Computed values

Al2Co2Ge [P-3m1, no. 164] by TPSS (remark: doubtful: it includes the strain energy of another functional's geometry) → formation energy -0.40 eV per atom
Zn3BeSe3Te [R3m, no. 160] by r2SCAN+D3(BJ)-ATM (remark: doubtful: it includes the strain energy of another functional's geometry) → formation energy -0.70 eV per atom
LiNaSeO4 [I-4, no. 82] by PBEsol → formation energy -1.45 eV per atom
BiZn2Ca2Sr2As3 [Cm, no. 8] by r2SCAN+D3(BJ)-ATM → formation energy -1.10 eV per atom
Pt3Ti5 [P4/mmm, no. 123] by PET-OMat-S (machine-learned potential) → formation energy -0.72 eV per atom
ZnRhSr [P-6m2, no. 187] by PET-OMat-S (machine-learned potential) → formation energy -0.33 eV per atom
Cu2Au3 [Immm, no. 71] by HSE06 → formation energy -0.07 eV per atom
Ti2P2TeSe [Imm2, no. 44] by MS2 (remark: doubtful: it includes the strain energy of another functional's geometry) → formation energy -0.90 eV per atom
Cu2GeS2Te [Imm2, no. 44] by SevenNet-l3i5 (machine-learned potential) → formation energy -0.24 eV per atom
Mg2Zn2SeTe3 [R3m, no. 160] by HSE06 → formation energy -0.90 eV per atom
K2Mg2AsBi [P4mm] by HSE06 → formation energy -0.66 eV per atom
AgTiHf [P4/nmm, no. 129] by HSE06 → formation energy -0.06 eV per atom